First-principles data

| compound | symmetry | case | functional | remark | result |
|---|---|---|---|---|---|
| Ge(100)-(2×1):Cl with one Cl per dimer atom | - | etch step (*Ge)GeCl3 + HF(g) → *GeH + GeCl3F(g) (HF breaking the last Ge-Ge back bond; once the site has reacted with 2 Cl2), 1.28 nm² cell | RPBE//r2SCAN+rVV10 | not checked against measurements; includes the strain of a crowded layer | reactant adsorption energy (negative if bound) 0.08 eV |
| *CH3CH2I → *C2H5 + *I on Mo(110) predosed with oxygen to 10.7 atoms nm⁻² | - | 1.12 nm² cell | optB88-vdW//rev-vdW-DF2 | not checked against measurements; the layer has a lower arrangement that the search missed | ΔE_rxn (species adsorbed separately) -1.25 eV |
| ferroelectric orthorhombic HfO2 | - | silicon-silicon pair (Si_Hf–Si_Hf), charge -2, C1 symmetry, local vibrational mode: the 6th highest of 7 | r2SCAN | its lab check passed, but had no case like this; may lie within the host's longitudinal optical band | harmonic vibrational frequency 802 cm-1; harmonic vibrational frequency ω after ²⁸Si-to-³⁰Si isotopic substitution of the defect's two Si atoms 798 cm-1 |
| wurtzite GaN | P63mc | interstitial Mo, charge +1, spin 1/2, about C3v symmetry, nucleus: Ga with 4 N at 1.92 to 1.95 Å, 4.13 Å from the atom with the most spin, mean of 3 alike | PBEsol on HSE06 geometries | - | ⁶⁹Ga quadrupole coupling constant 5.54 MHz; spin-up minus spin-down electron count in the atom's Voronoi cell 0.002 electrons |
| reaction Al(C2H5)3* → Al(C2H5)2* + C2H5* on Al-terminated γ-TiAl(110) precovered with 8.8 Cl per nm² | - | 1.37 nm² cell | RPBE//rev-vdW-DF2 | the surface itself rearranges; counts from the reactant's rearranged layer; the top may be too high, as its layer is in a higher form than the reactant's; the search may have missed a lower arrangement of the layer; may include a further rebuilding of the surface; the layer is metastable; it binds differently on the clean surface | transition-state energy relative to that on the clean surface, both referenced to the gas phase 0.87 eV |
| the reaction N2H4* → 2 NH2* on Ir(211) precovered with 1.6 (EtCp) per nm² | - | 1.82 nm² cell | harmonic transition-state theory on rev-vdW-DF2 | this method missed its lab check on clean surfaces' barriers | log10 of the forward rate coefficient in s⁻¹ at 200 °C 11.8; log10 of the forward rate coefficient in s⁻¹ at 300 °C 12.1; log10 of the forward rate coefficient in s⁻¹ at 400 °C 12.3; base-10 logarithm of the per-site reverse rate constant in s⁻¹ at 300 °C and unit coverages -10.2 |
| clean α-Al2O3(0001) | - | surface O atom (bonded to H and 3 Al; 0.1 Å below the adsorbate-free surface's top heavy atom) beside the adsorbed product of the step H2 → H* + H* (H2 dissociates at a bond to H), coverage 0.73 per nm² | PBEsol ΔSCF on r2SCAN+rVV10 geometries | the product may have lower forms | BE(O 1s) relative to E_vac of the surface prior to adsorption (single-line experimental calibration) 537.83 eV; O 1s BE shift from the substrate signal 2.37 eV |
| TiTaN2 | I4_1/amd | - | r2SCAN | - | formation enthalpy -1.48 eV/atom |
| HfO2/SiO2 bilayer on (001) silicon | - | Hf atom (bonded to 6 O at 2.06 to 2.30 Å and 1 Hf at 3.82 Å; 2.0 Å from the defect's centre; 2.2 Å into the amorphous HfO2 from the SiO2/HfO2 interface nearest the channel's upper face) at an O vacancy (charge 0; 1.1 Å into the amorphous HfO2 from the SiO2/HfO2 interface nearest the channel's upper face) in a stack | PBEsol ΔSCF on HSE06 geometries | atoms' shifts narrowly missed their lab check; one small model of the interface; a final state kept from drawing electrons into an empty level; the frozen core made Hf's shifts 21% too large in test molecules | ΔEB(Hf 4f) referenced to the average line position inside the a-HfO2 layer without the defect -0.58 eV; Hf 4f ΔBE (initial-state part, ref. mean BE inside a-HfO2 without the defect) -0.22 eV; Hf 4f CLS, screening part (ref. mean line inside defect-free a-HfO2) -0.36 eV |
| cubic Y2O3 | Ia-3 | nitrogen-silicon pair (N_O–Si_Y), charge 0, on the Y site with 6 O at 2.25 to 2.33 Å, atom: O with 1 Si at 1.73 Å and 3 Y at 2.43 to 2.47 Å, 1.7 Å from the defect | r2SCAN | - | QTAIM atomic charge of O in the ground state -1.59 e; shift in the QTAIM atomic charge of O from its value in the defect-free crystal -0.12 e |
| amorphous gallium zinc oxide with an atomic Ga:Zn ratio of 1:2 | - | O atom (neighbours Ga at 1.88 Å (which has 4 O), Ga at 1.88 Å (4 O), Zn at 1.95 Å (4 O)), defect-free, quenched sample 5, 1 eV broadening, energy scale calibrated to ZnO's measured peak | r2SCAN with a full core hole | such values missed their lab check; a learned potential made the glass | O K-edge XANES onset energy at σ = 0.25 Mb 532.56 eV; E_centroid (O K-edge XAS, 528–548 eV) 538.79 eV; E_peak (O K-edge XAS, peak 1 of 4) 534.7 eV; absorption peak position E_peak at the O K edge (peak 2 of 4) 537.4 eV; energy of the 3rd of 4 absorption maxima at the oxygen K edge 538.8 eV; E_peak (O K-edge XAS, peak 4 of 4) 542.3 eV |
| RuAl | Pm-3m | bromine trapped by the aluminum vacancy, Br next to 8 Ru and 6 Al | r2SCAN | - | Br LVM energy (lowest of 3 modes, fixed host) 21 meV; energy quantum of the second-highest of the three localised bromine vibrations with the host held fixed 21 meV; highest of the three localised-mode energies of bromine (frozen host) 21 meV |
| sinoite (Si2N2O) | - | boron-nitrogen pair (B_Si–N_O), charge +1, spin 1/2, about C1 symmetry, nucleus: O with 2 Si at 1.60 to 1.64 Å, 4.02 Å from the atom with the most spin | HSE06 | - | isotropic part of the ¹⁷O hyperfine tensor -0.61 MHz; axial component of the ¹⁷O hyperfine tensor, (A∥ − A_iso)/2 -1.24 MHz; ¹⁷O quadrupole coupling constant -5.41 MHz; asymmetry parameter η 0.13; spin-up minus spin-down electron count in the atom's Voronoi cell 0.006 electrons; Np↑ − Np↓ in the atom's PAW sphere 0.005 electrons |
| underdense amorphous InGaZnO4 of density 4.75 g/cm³ | - | In atom (neighbours O at 2.07, 2.10, 2.17, 2.17 and 2.41 Å; nearest metal Zn at 3.06 Å; 2.32 Å from the defect) at an O vacancy (charge +2; the missing O was bonded to 2 In and 1 Ga; nearest metals Ga at 2.1 Å, In at 2.3 Å, In at 3.2 Å, In at 3.2 Å and Zn at 4.0 Å) | HSE06 ΔSCF on r2SCAN geometries | not checked against measurements; a learned potential made the glass; includes a lasting rearrangement of the glass; without the cell's charged background, about 0.2 eV higher per unit of positive charge | core-electron binding energy shift ΔCEBE of In 3d from the In mean in the defect-free film 0.49 eV |
| reaction AlH3(N(CH3)3)* → AlH3* + N(CH3)3* on Al/Ir-terminated IrAl(110) precovered with 3.9 Al per nm² | - | 1.02 nm² cell | harmonic transition-state theory on r2SCAN+rVV10//rev-vdW-DF2 | the same calculation in rev-vdW-DF2 missed its lab check on clean surfaces' barriers; the barrier may be far too high, as the path may not begin at the reactant's lowest pose; only an estimate, as no saddle converged; may be too fast, as any rise to the separated fragments isn't counted | log10 of the probability of reaction per surface impingement from the gas at 300 °C 0.0 |
| Pt(111)/wz-Al0.67Sc0.33N(0001)/Pt(111) heterostructure under short-circuit conditions | - | 8 cation planes thick, ordered alloy with zigzag chains of the rarer cation, fcc Pt strained to fit the film, abrupt single-domain model, with 1 N removed and 1 O added for each outermost cation at its top interface, polarized toward the top interface | r2SCAN+rVV10 | not checked against measurements; a band edge is near the Fermi level in r2SCAN+rVV10, so carriers may spill into the film | Pz(film center)/Pz(bulk) 88 % |
| bare Cu(111) | - | O atom (bonded to C; one of 3 alike) of intact adsorbed Co(CO)3(NO), coverage 1.14 per nm² | RPBE ΔSCF on r2SCAN+rVV10 geometries | not checked against measurements | BE(O 1s) + Φ(adsorbate-free surface) − BE(O 1s, O bonded to C in Co(CO)3(NO) gas) -2.94 eV |
| clean Ru(0001) | - | ordered monolayer of the amine C10H6F17N (R-NH2 → RNH2*, R = 1H,1H,2H,2H-perfluorodecyl) | optB88-vdW on rev-vdW-DF2 geometries | this kind of calculation missed its lab check | optimal packing density among 2.27, 2.65 and 3.17 (lowest energy per molecule) 2.65 molecules/nm² |
| sphalerite ZnSe | - | zinc vacancy defect (v_Zn), net spin 1 μB at charge +1 and 0 μB at charge 0 | HSE06 + one-dimensional multiphonon theory | the same atoms are lower as another defect; from an extrapolated curve; near or past the s-wave limit, so it only shows fast capture; such values missed their lab check badly, and real capture can be far faster | direct NMP hole capture cross section, 300 K, charge state 0 2.9e-14 cm²; direct NMP hole capture cross section, 150 K, charge state 0 2.4e-14 cm²; direct NMP hole capture cross section, 450 K, charge state 0 2.7e-14 cm²; hole capture coefficient Cp at 300 K by direct multiphonon capture, initial charge state 0 3.5e-07 cm³/s; activation energy of the hole capture cross section near 300 K for charge state 0 0.00 eV |
| amorphous mixed oxide of indium, gallium and zinc in the atomic proportions 1:1:4 | - | Zn atom (bonded to 4 O; 2.68 Å from the defect) at an O vacancy with one H 3.6 Å away (charge -1; as H on metal; the missing O was bonded to 2 In and 2 Zn; the metals nearest to the vacant site are In at 1.8 Å, In at 2.1 Å, Zn at 2.3 Å, Zn at 2.4 Å and In at 3.5 Å) | r2SCAN | such values missed their lab check; a learned potential made the glass; it may ionize in a larger cell; metals trap two of the electrons, and in HSE06 such forms are almost never as stable as charge +1; the sign means little, as η is near 1 | ⁶⁷Zn NMR quadrupolar coupling parameter C_Q -20.1 MHz; electric field gradient asymmetry parameter 0.97 |
| alpha-quartz SiO2 | - | gallium-sodium pair (Ga_Si–Na_i), charge +1, spin 1/2, about C1 symmetry, nucleus: Na with 6 O at 2.18 to 2.58 Å, part of the defect, 3.47 Å from the atom with the most spin | DD-PBE0 on HSE06 geometries | HSE06, which gave the structure, may spread the hole too far; the isotropic part lacks core polarization | ²³Na isotropic hyperfine coupling constant 0.00 MHz; b(²³Na) [A∥ = a + 2b] 0.43 MHz |
| fluorinated anatase TiO2(101), with 5.2 terminal F and 5.2 bridging F per nm², after adsorbing 5.2 HF per nm² | - | 1.16 nm² cell | r2SCAN+rVV10 | a rebuilt layer, which a real surface needn't reach; from a provisional projection | mean ICOHP of the intact O–Ti back bonds before modification, for surface O bonded to 1 H of the added atoms -3.74 eV; post-modification mean ICOHP of surviving back bonds to Ti at surface O bonded to 1 added H -3.72 eV |
| near-interface V_O for SiO2 on the polar c-plane faces of 4H-SiC | - | 5.0 Å into the amorphous SiO2 from interface 1, the Si face, (0001), of 4H-SiC against SiO2 | HISS | one site in one model; a metastable level in HSE06; the same calculation in HSE06 missed its lab check | ε(+2/+1) − E_VBM, 4H-SiC 1.04 eV |
| bare h-La2O3(0001) | - | O atom (bonded to H and C, and to La of the surface; donating an H bond to O) of intact adsorbed hexafluoroacetylacetone (enol), coverage 0.83 per nm² | PBEsol ΔSCF on r2SCAN+rVV10 geometries | its lab check passed, but had no case like this; a little less sure, as it converged slowly | BE(O 1s) relative to E_vac of the surface prior to adsorption (single-line experimental calibration) 537.32 eV |
| gaseous IrH(CO)3 | - | name: tricarbonylhydridoiridium | binary-encounter-Bethe (BEB) theory on G0W0 levels//ωB97X-D3(BJ) | not checked against measurements | total ionization cross section at an incident electron energy of 70 eV 15.9 Å²; total ionization cross section at an incident electron energy of 100 eV 15.8 Å²; total ionization cross section at an incident electron energy of 200 eV 13.2 Å²; total ionization cross section at an incident electron energy of 500 eV 8.05 Å²; total ionization cross section at an incident electron energy of 1000 eV 4.96 Å² |
| vacant Al site close to the coherent, pseudomorphic Al0.5Ga0.5N/GaN(0001) interface | - | 4.1 Å into the Al0.5Ga0.5N from interface 1, the Ga face, (0001), of GaN against Al0.5Ga0.5N, at a site bonded to 4 N | TASK | one site in one model; the defect moves or rebonds away from this site; not converged with the cell's size; the same calculation in HSE06 missed its lab check | energy of the +3/0 transition level relative to the valence-band edge of GaN 0.15 eV |
| extra Zn atom in borophosphosilicate glass with 3 B and 2 P per 14 Si | - | charge 0, mean over cells | r2SCAN | the glass is a bond-switching model | QTAIM charge of Zn at the transition state of migration 1.18 e; total magnetisation at the diffusion saddle point 0.0 μ_B; closest-atom distance from Zn in the transition-state configuration for migration 1.86 angstrom; strain energy of the amorphous host at the migration saddle point 6.71 eV |
| amorphous indium gallium oxide with an atomic In:Ga ratio of 1:1 | - | Ga atom (with a share of the trapped electrons; neighbours O at 1.84, 1.92 and 1.96 Å; nearest metal In at 2.62 Å; 1.5 Å from the defect) at an O vacancy holding one H (charge -1; as H on metal; the missing O was bonded to 2 In and 1 Ga; nearest metals Ga at 1.5 Å, In at 1.8 Å, In at 2.3 Å, Ga at 3.0 Å and Ga at 3.3 Å) | r2SCAN | not checked against measurements; a learned potential made the glass; it may ionize in a larger cell; metals trap two of the electrons, and in HSE06 such forms are almost never as stable as charge +1; without the cell's charged background, about 0.2 eV higher per unit of positive charge; with the core hole its sign may differ | initial-state chemical shift of the Ga 1s binding energy from its mean in the defect-free film 0.09 eV; initial-state Ga 1s core-level binding energy shift relative to the same atom in the defect-free structure 0.06 eV |
| diamond cubic Si | - | platinum-tellurium pair (Pt_Si–Te_Si), charge +1, spin 1/2, about Cs symmetry, nucleus: Si with 4 Si at 2.34 to 2.36 Å, 5.92 Å from the atom with the most spin | HSE06 | rough, as it's sensitive to the k-mesh; the isotropic part lacks core polarization | smallest-magnitude principal value of the ²⁹Si hyperfine tensor -7.48 MHz; ²⁹Si principal hyperfine coupling constant (intermediate in magnitude) -7.64 MHz; ²⁹Si HF tensor principal value Aii (largest in magnitude) -14.2 MHz |
| amorphous Ga-Zn oxide (Ga:Zn = 1:1) | - | O atom (neighbours Ga at 1.89 Å (which has 4 O), Ga at 1.90 Å (4 O), Ga at 1.99 Å (4 O), Zn at 2.48 Å (4 O); 2.62 Å from the defect) at an O vacancy (charge +2; the missing O was bonded to 1 Ga and 3 Zn; nearest metals Ga at 2.2 Å, Zn at 2.7 Å, Zn at 2.8 Å, Zn at 2.8 Å and Zn at 3.1 Å) | LAK ΔSCF on r2SCAN geometries | not checked against measurements; a learned potential made the glass; includes a lasting rearrangement of the glass; without the cell's charged background, about 0.2 eV higher per unit of positive charge | core-electron binding energy shift ΔCEBE of O 1s from the O mean in the defect-free film 1.26 eV |
| the reactant complex of the gas-phase ligand exchange Ti(CH3)Cl3 + SiH3N(CH3)2 → Ti(N(CH3)2)Cl3 + SiH3CH3 | - | singlet | ωB97X-D3(BJ) | - | Si-C internuclear distance for the bond formed in going from reactants to products 3.55 angstrom; Mayer bond order (MBO) of the Si–C bond created during the reaction 0.00 |
| amorphous Ru70Ta30 with one Ru atom replaced by Zr | - | mean over sites | PBEsol on r2SCAN geometries | the same calculation in r2SCAN missed its lab check; a learned potential made the glass; some hops differ from the host atom's; only 2 sites gave a value; sites were chosen for an easy hop of the host's atom | activation energy offset from ruthenium self-diffusion by vacancy hopping (migration energy difference minus vacancy binding energy) -1.36 eV |